{"compound": "tetragonal BaTiO3", "space_group": "P4mm", "system": "Au on Ba's site", "method": "DD-RSH-CAM", "remark": "the perfect host is probably unstable at 0 K; this charge state isn't settled", "Au–O nearest-neighbour bond length for charge +3 [angstrom]": 1.98, "Au displacement from the ideal lattice site, charge state +3 [angstrom]": 1.46}
{"compound": "ZrSiO4", "space_group": "I41/amd, no. 141", "system": "gold interstitial", "method": "DFT-HSE06", "Au–O nearest-neighbour bond length for charge +3 [angstrom]": 1.94, "Au–O nearest-neighbour bond length for charge +2 [angstrom]": 2.01, "Au–O nearest-neighbour bond length for charge +1 [angstrom]": 2.02}